scalar-relativistic PBE0 gives the Ge–Ag pair (neutral atoms, isolated) (CM-frame energies, classical scattering off the repulsive wall of the lowest electronic state found) (remark: not checked against measurements) a σ_MT(E = 100 eV) of 4.41 Å², a σ_MT(E = 300 eV) of 2.87 Å², a σ_MT(E = 1000 eV) of 1.56 Å² and a σ_MT(E = 3000 eV) of 0.826 Å².

scalar-relativistic Hartree-Fock gives the Tl–Pb pair (neutral atoms, isolated) (CM-frame energies, classical scattering off the repulsive wall of the lowest electronic state found) (remark: not checked against measurements) a σ_MT(E = 100 eV) of 6.41 Å², a σ_MT(E = 300 eV) of 4.29 Å², a σ_MT(E = 1000 eV) of 2.53 Å² and a σ_MT(E = 3000 eV) of 1.45 Å².

scalar-relativistic r²SCAN gives an isolated pair of neutral He and S atoms (lowest electronic state found, classical scattering by the repulsive part of the potential, by centre-of-mass energy) (remark: not checked against measurements) a σ_MT(E = 100 eV) of 1.08 Å², a σ_MT(E = 300 eV) of 0.519 Å², a σ_MT(E = 1000 eV) of 0.166 Å² and a σ_MT(E = 3000 eV) of 0.0478 Å².

scalar-relativistic r²SCAN predicts that the Be–Kr pair (neutral atoms, isolated) (CM-frame energies, classical scattering off the repulsive wall of the lowest electronic state found) (remark: not checked against measurements) has a σ_MT(E = 100 eV) of 2.37 Å², a σ_MT(E = 300 eV) of 1.17 Å², a σ_MT(E = 1000 eV) of 0.494 Å² and a σ_MT(E = 3000 eV) of 0.187 Å².

scalar-relativistic Hartree-Fock predicts that an isolated pair of neutral Sr and Tl atoms (lowest electronic state found, classical scattering by the repulsive part of the potential, by centre-of-mass energy) (remark: not checked against measurements) has a σ_MT(E = 100 eV) of 5.73 Å², a σ_MT(E = 300 eV) of 3.57 Å², a σ_MT(E = 1000 eV) of 2.03 Å² and a σ_MT(E = 3000 eV) of 1.11 Å².

scalar-relativistic PBE0 predicts that the Zn–Sn pair (neutral atoms, isolated) (CM-frame energies, classical scattering off the repulsive wall of the lowest electronic state found) (remark: not checked against measurements) has a σ_MT(E = 100 eV) of 4.44 Å², a σ_MT(E = 300 eV) of 2.86 Å², a σ_MT(E = 1000 eV) of 1.56 Å² and a σ_MT(E = 3000 eV) of 0.823 Å².

scalar-relativistic Hartree-Fock gives an isolated pair of neutral Ag and Pt atoms (lowest electronic state found, classical scattering by the repulsive part of the potential, by centre-of-mass energy) (remark: not checked against measurements) a σ_MT(E = 100 eV) of 5.52 Å², a σ_MT(E = 300 eV) of 3.57 Å², a σ_MT(E = 1000 eV) of 2.08 Å² and a σ_MT(E = 3000 eV) of 1.18 Å².

scalar-relativistic PBE0 gives the Na–Tc pair (neutral atoms, isolated) (CM-frame energies, classical scattering off the repulsive wall of the lowest electronic state found) (remark: not checked against measurements) a σ_MT(E = 100 eV) of 3.42 Å², a σ_MT(E = 300 eV) of 1.94 Å², a σ_MT(E = 1000 eV) of 0.959 Å² and a σ_MT(E = 3000 eV) of 0.452 Å².

scalar-relativistic Hartree-Fock predicts that the P–Pd pair (neutral atoms, isolated) (CM-frame energies, classical scattering off the repulsive wall of the lowest electronic state found) (remark: not checked against measurements) has a σ_MT(E = 100 eV) of 3.63 Å², a σ_MT(E = 300 eV) of 2.31 Å², a σ_MT(E = 1000 eV) of 1.19 Å² and a σ_MT(E = 3000 eV) of 0.576 Å².

scalar-relativistic PBE0 predicts that an isolated pair of neutral S and Pb atoms (lowest electronic state found, classical scattering by the repulsive part of the potential, by centre-of-mass energy) (remark: not checked against measurements) has a σ_MT(E = 100 eV) of 4.47 Å², a σ_MT(E = 300 eV) of 2.75 Å², a σ_MT(E = 1000 eV) of 1.48 Å² and a σ_MT(E = 3000 eV) of 0.753 Å².

scalar-relativistic r²SCAN gives the Te–Hg pair (neutral atoms, isolated) (CM-frame energies, classical scattering off the repulsive wall of the lowest electronic state found) (remark: not checked against measurements) a σ_MT(E = 100 eV) of 5.85 Å², a σ_MT(E = 300 eV) of 3.91 Å², a σ_MT(E = 1000 eV) of 2.29 Å² and a σ_MT(E = 3000 eV) of 1.28 Å².

scalar-relativistic LDA gives the V–Co pair (neutral atoms, isolated) (CM-frame energies, classical scattering off the repulsive wall of the lowest electronic state found) (remark: not checked against measurements) a σ_MT(E = 100 eV) of 2.83 Å², a σ_MT(E = 300 eV) of 1.80 Å², a σ_MT(E = 1000 eV) of 0.996 Å² and a σ_MT(E = 3000 eV) of 0.518 Å².

scalar-relativistic LDA predicts that the B–Lu pair (neutral atoms, isolated) (CM-frame energies, classical scattering off the repulsive wall of the lowest electronic state found) (remark: not checked against measurements) has a σ_MT(E = 100 eV) of 2.43 Å², a σ_MT(E = 300 eV) of 1.43 Å², a σ_MT(E = 1000 eV) of 0.689 Å² and a σ_MT(E = 3000 eV) of 0.315 Å².

scalar-relativistic MP2 gives the Sr–Pb pair (neutral atoms, isolated) (CM-frame energies, classical scattering off the repulsive wall of the lowest electronic state found) (remark: not checked against measurements) a σ_MT(E = 100 eV) of 5.80 Å², a σ_MT(E = 300 eV) of 3.62 Å², a σ_MT(E = 1000 eV) of 2.05 Å² and a σ_MT(E = 3000 eV) of 1.12 Å².

scalar-relativistic LDA gives the Be–B pair (neutral atoms, isolated) (CM-frame energies, classical scattering off the repulsive wall of the lowest electronic state found) (remark: not checked against measurements) a σ_MT(E = 100 eV) of 0.867 Å², a σ_MT(E = 300 eV) of 0.360 Å², a σ_MT(E = 1000 eV) of 0.114 Å² and a σ_MT(E = 3000 eV) of 0.0298 Å².

scalar-relativistic Hartree-Fock gives the B–Te pair (neutral atoms, isolated) (CM-frame energies, classical scattering off the repulsive wall of the lowest electronic state found) (remark: not checked against measurements) a σ_MT(E = 100 eV) of 2.86 Å², a σ_MT(E = 300 eV) of 1.55 Å², a σ_MT(E = 1000 eV) of 0.712 Å² and a σ_MT(E = 3000 eV) of 0.299 Å².

scalar-relativistic ωB97M-V gives the Sb–Ta pair (neutral atoms, isolated) (CM-frame energies, classical scattering off the repulsive wall of the lowest electronic state found) (remark: not checked against measurements) a σ_MT(E = 100 eV) of 5.66 Å², a σ_MT(E = 300 eV) of 3.63 Å², a σ_MT(E = 1000 eV) of 2.07 Å² and a σ_MT(E = 3000 eV) of 1.17 Å².

scalar-relativistic PBE0 gives the Se–Ir pair (neutral atoms, isolated) (CM-frame energies, classical scattering off the repulsive wall of the lowest electronic state found) (remark: not checked against measurements) a σ_MT(E = 100 eV) of 4.72 Å², a σ_MT(E = 300 eV) of 3.13 Å², a σ_MT(E = 1000 eV) of 1.78 Å² and a σ_MT(E = 3000 eV) of 0.990 Å².

scalar-relativistic MP2 predicts that an isolated pair of neutral Rb and Hf atoms (lowest electronic state found, classical scattering by the repulsive part of the potential, by centre-of-mass energy) (remark: not checked against measurements) has a σ_MT(E = 100 eV) of 5.12 Å², a σ_MT(E = 300 eV) of 3.21 Å², a σ_MT(E = 1000 eV) of 1.79 Å² and a σ_MT(E = 3000 eV) of 0.995 Å².

scalar-relativistic CCSD(T) predicts that the Ca–Ru pair (neutral atoms, isolated) (CM-frame energies, classical scattering off the repulsive wall of the lowest electronic state found) (remark: not checked against measurements) has a σ_MT(E = 100 eV) of 3.76 Å², a σ_MT(E = 300 eV) of 2.39 Å², a σ_MT(E = 1000 eV) of 1.32 Å² and a σ_MT(E = 3000 eV) of 0.656 Å².

scalar-relativistic LDA predicts that the Ar–Br pair (neutral atoms, isolated) (CM-frame energies, classical scattering off the repulsive wall of the lowest electronic state found) (remark: not checked against measurements) has a σ_MT(E = 100 eV) of 4.03 Å², a σ_MT(E = 300 eV) of 2.37 Å², a σ_MT(E = 1000 eV) of 1.14 Å² and a σ_MT(E = 3000 eV) of 0.548 Å².

scalar-relativistic LDA predicts that the Na–Cs pair (neutral atoms, isolated) (CM-frame energies, classical scattering off the repulsive wall of the lowest electronic state found) (remark: not checked against measurements; the basis may hold a barely bound electron too tightly) has a σ_MT(E = 3000 eV) of 0.526 Å².

scalar-relativistic PBE0 gives the Ca–Sr pair (neutral atoms, isolated) (CM-frame energies, classical scattering off the repulsive wall of the lowest electronic state found) (remark: not checked against measurements) a σ_MT(E = 100 eV) of 4.45 Å², a σ_MT(E = 300 eV) of 2.57 Å², a σ_MT(E = 1000 eV) of 1.26 Å² and a σ_MT(E = 3000 eV) of 0.603 Å².

scalar-relativistic CCSD(T) gives the Li–Sr pair (neutral atoms, isolated) (CM-frame energies, classical scattering off the repulsive wall of the lowest electronic state found) (remark: not checked against measurements; less sure, as one determinant describes the pair poorly) a σ_MT(E = 100 eV) of 2.16 Å², a σ_MT(E = 300 eV) of 1.04 Å², a σ_MT(E = 1000 eV) of 0.421 Å² and a σ_MT(E = 3000 eV) of 0.152 Å².